Simulation summary

r2SCAN+rVV10 gives Ba3SrNi2 (space group C2/m) a 5p orbital population per Ba atom (occupied states) of 6.0, a normalized first moment of the occupied Ba 5p projected density of states about EF of -14.29 eV, a 3d orbital population per Ni atom (occupied states) of 9.1 and a normalized first moment of the occupied Ni 3d projected density of states about EF of -1.72 eV.
DFT (r2SCAN) predicts that Ba₃Ag₂In (space group Cmmm) has a 5p orbital population per In atom (occupied states) of 3.1 and a normalized first moment of the occupied In 5p projected density of states about EF of -0.90 eV.
r2SCAN+rVV10 predicts that SrIn₂Se₂S₂ (space group Cccm) has a 5s orbital population per In atom (occupied states) of 1.0, a centre of gravity of the occupied In 5s states with respect to the top of the valence band of -5.57 eV, a 5p orbital population per In atom (occupied states) of 1.6, a 4p orbital population per Se atom (occupied states) of 4.8, a centre of gravity of the occupied Se 4p states with respect to the top of the valence band of -1.61 eV and a 3p orbital population per S atom (occupied states) of 4.9.
r2SCAN+rVV10 gives Am4OBr6 (space group P63mc) a 4p orbital population per Br atom (occupied states) of 5.2 and a centre of gravity of the occupied Br 4p states with respect to the top of the valence band of -5.27 eV.
DFT (r2SCAN) gives Mg₆ZnAl (space group P6̄m2) a 3d orbital population per Zn atom (occupied states) of 10, a normalized first moment of the occupied Zn 3d projected density of states about EF of -7.47 eV, a 3p orbital population per Al atom (occupied states) of 3.7 and a normalized first moment of the occupied Al 3p projected density of states about EF of -2.77 eV.
DFT (r2SCAN) predicts that ThIn3 (space group Pm-3m) has a 6d orbital population per Th atom (occupied states) of 3.1, a normalized first moment of the occupied Th 6d projected density of states about EF of -2.42 eV, a 5f orbital population per Th atom (occupied states) of 0.4, a normalized first moment of the occupied Th 5f projected density of states about EF of -1.05 eV, a 5s orbital population per In atom (occupied states) of 1.1 and a normalized first moment of the occupied In 5s projected density of states about EF of -5.34 eV.
DFT (r2SCAN) predicts that FeIr₂ (space group C2/m) has a 3d orbital population per Fe atom (occupied states) of 6.5, a normalized first moment of the occupied Fe 3d projected density of states about EF of -3.48 eV, a 5d orbital population per Ir atom (occupied states) of 7.9 and a normalized first moment of the occupied Ir 5d projected density of states about EF of -3.88 eV.
r2SCAN+rVV10 predicts that C₈H₂₁O₄PS (space group P1̄) has a 2p orbital population per C atom (occupied states) of 3.3, a centre of gravity of the occupied C 2p states with respect to the top of the valence band of -4.06 eV, a 1s orbital population per H atom (occupied states) of 0.7, a centre of gravity of the occupied H 1s states with respect to the top of the valence band of -4.80 eV, a 3p orbital population per P atom (occupied states) of 2.2 and a centre of gravity of the occupied P 3p states with respect to the top of the valence band of -4.43 eV.
DFT (r2SCAN) predicts that Ti4AuSnN2 (space group P-6m2) has a 5p orbital population per Sn atom (occupied states) of 2.8, a normalized first moment of the occupied Sn 5p projected density of states about EF of -4.21 eV, a 2p orbital population per N atom (occupied states) of 4.1 and a normalized first moment of the occupied N 2p projected density of states about EF of -5.68 eV.
DFT (r2SCAN) gives BaNb₂O₃(PO₄)₂ (space group R3̄m) a 5p orbital population per Ba atom (occupied states) of 6.0, a centre of gravity of the occupied Ba 5p states with respect to the top of the valence band of -10.42 eV, a 4d orbital population per Nb atom (occupied states) of 2.5, a centre of gravity of the occupied Nb 4d states with respect to the top of the valence band of -4.17 eV, a 3p orbital population per P atom (occupied states) of 1.0 and a centre of gravity of the occupied P 3p states with respect to the top of the valence band of -4.99 eV.
DFT (r2SCAN) predicts that Y₅AuSe₄ (space group I4/m) has a 4d orbital population per Y atom (occupied states) of 2.2, a 5d orbital population per Au atom (occupied states) of 9.5, a normalized first moment of the occupied Au 5d projected density of states about EF of -5.25 eV, a 4p orbital population per Se atom (occupied states) of 4.6 and a normalized first moment of the occupied Se 4p projected density of states about EF of -4.80 eV.
DFT (r2SCAN) gives BaMgInGe₂ (space group I4̄m2) a 5p orbital population per Ba atom (occupied states) of 6.0, a normalized first moment of the occupied Ba 5p projected density of states about EF of -13.83 eV, a 5s orbital population per In atom (occupied states) of 1.2, a normalized first moment of the occupied In 5s projected density of states about EF of -6.13 eV, a 5p orbital population per In atom (occupied states) of 2.3 and a normalized first moment of the occupied In 5p projected density of states about EF of -3.70 eV.
r2SCAN+rVV10 gives C₈H₁₁ClOPtS (space group P1̄) a 2p orbital population per O atom (occupied states) of 4.8, a centre of gravity of the occupied O 2p states with respect to the top of the valence band of -3.13 eV, a 3p orbital population per S atom (occupied states) of 2.4, a centre of gravity of the occupied S 3p states with respect to the top of the valence band of -6.34 eV, a 3p orbital population per Cl atom (occupied states) of 5.5 and a centre of gravity of the occupied Cl 3p states with respect to the top of the valence band of -2.98 eV.
DFT (r2SCAN) gives WCr₂Ga (space group P4/mmm) a 5d orbital population per W atom (occupied states) of 4.9, a normalized first moment of the occupied W 5d projected density of states about EF of -3.13 eV, a 3d orbital population per Cr atom (occupied states) of 5.2, a normalized first moment of the occupied Cr 3d projected density of states about EF of -2.32 eV, a 4s orbital population per Ga atom (occupied states) of 1.1 and a normalized first moment of the occupied Ga 4s projected density of states about EF of -7.61 eV.
r2SCAN+rVV10 predicts that C₁₆H₁₃IOSe (space group P1̄) has a 2p orbital population per C atom (occupied states) of 2.8, a centre of gravity of the occupied C 2p states with respect to the top of the valence band of -5.09 eV, a 1s orbital population per H atom (occupied states) of 0.7, a centre of gravity of the occupied H 1s states with respect to the top of the valence band of -5.89 eV, a 2p orbital population per O atom (occupied states) of 4.2 and a centre of gravity of the occupied O 2p states with respect to the top of the valence band of -5.04 eV.
DFT (r2SCAN) gives Zr₅In₄Al (space group P4/mmm) a 4d orbital population per Zr atom (occupied states) of 3.1, a normalized first moment of the occupied Zr 4d projected density of states about EF of -1.60 eV, a 5s orbital population per In atom (occupied states) of 1.1, a normalized first moment of the occupied In 5s projected density of states about EF of -6.17 eV, a 5p orbital population per In atom (occupied states) of 2.3 and a normalized first moment of the occupied In 5p projected density of states about EF of -2.79 eV.
DFT (r2SCAN) gives FeNi5Zn4 (space group P4/mmm) a 3d orbital population per Fe atom (occupied states) of 6.6, a normalized first moment of the occupied Fe 3d projected density of states about EF of -3.61 eV, a 3d orbital population per Ni atom (occupied states) of 9.0, a normalized first moment of the occupied Ni 3d projected density of states about EF of -1.97 eV, a 3d orbital population per Zn atom (occupied states) of 10 and a normalized first moment of the occupied Zn 3d projected density of states about EF of -7.46 eV.
DFT (r2SCAN) gives HfZrAu2Ga2 (space group P-6m2) a 5d orbital population per Hf atom (occupied states) of 3.0, a normalized first moment of the occupied Hf 5d projected density of states about EF of -2.65 eV, a 4d orbital population per Zr atom (occupied states) of 3.1, a normalized first moment of the occupied Zr 4d projected density of states about EF of -2.55 eV, a 5d orbital population per Au atom (occupied states) of 9.4 and a normalized first moment of the occupied Au 5d projected density of states about EF of -5.67 eV.
r2SCAN+rVV10 predicts that Cs2Ce2HfSe6 (space group C2/m) has a 5p orbital population per Cs atom (occupied states) of 6.0, a centre of gravity of the occupied Cs 5p states with respect to the top of the valence band of -9.47 eV, a 5d orbital population per Ce atom (occupied states) of 1.7, a 4f orbital population per Ce atom (occupied states) of 1.2, a centre of gravity of the occupied Ce 4f states with respect to the top of the valence band of -0.22 eV and a 5d orbital population per Hf atom (occupied states) of 2.5.
r2SCAN+U+rVV10 predicts that FeCl₂ (space group C2/m) has a 3d orbital population per Fe atom (occupied states) of 6.2, a centre of gravity of the occupied Fe 3d states with respect to the top of the valence band of -3.52 eV, a 3p orbital population per Cl atom (occupied states) of 5.6 and a centre of gravity of the occupied Cl 3p states with respect to the top of the valence band of -2.85 eV.
r2SCAN+rVV10 predicts that RbTlHfS₃ (space group P2₁/m) has a 4p orbital population per Rb atom (occupied states) of 6.0, a centre of gravity of the occupied Rb 4p states with respect to the top of the valence band of -10.83 eV, a 6s orbital population per Tl atom (occupied states) of 1.8, a centre of gravity of the occupied Tl 6s states with respect to the top of the valence band of -4.30 eV, a 6p orbital population per Tl atom (occupied states) of 1.1 and a 5d orbital population per Hf atom (occupied states) of 2.6.
DFT (r2SCAN) gives Mn₂CoNi₂PtAl₂ (space group P4̄m2) a 3d orbital population per Mn atom (occupied states) of 5.6, a normalized first moment of the occupied Mn 3d projected density of states about EF of -2.92 eV, a 3d orbital population per Co atom (occupied states) of 7.9, a normalized first moment of the occupied Co 3d projected density of states about EF of -2.35 eV, a 3d orbital population per Ni atom (occupied states) of 8.8 and a normalized first moment of the occupied Ni 3d projected density of states about EF of -2.61 eV.
DFT (r2SCAN) gives Rb₃TlO₃ (space group C2/m) a 4p orbital population per Rb atom (occupied states) of 5.9, a centre of gravity of the occupied Rb 4p states with respect to the top of the valence band of -10.07 eV, a 6s orbital population per Tl atom (occupied states) of 1.0, a centre of gravity of the occupied Tl 6s states with respect to the top of the valence band of -4.54 eV, a 6p orbital population per Tl atom (occupied states) of 0.9 and a centre of gravity of the occupied Tl 6p states with respect to the top of the valence band of -1.96 eV.
DFT (r2SCAN) gives La4MgPd15 (space group P4/mmm) a 5d orbital population per La atom (occupied states) of 2.2, a normalized first moment of the occupied La 5d projected density of states about EF of -2.95 eV, a 4f orbital population per La atom (occupied states) of 0.3, a normalized first moment of the occupied La 4f projected density of states about EF of -2.39 eV, a 4d orbital population per Pd atom (occupied states) of 9.3 and a normalized first moment of the occupied Pd 4d projected density of states about EF of -2.57 eV.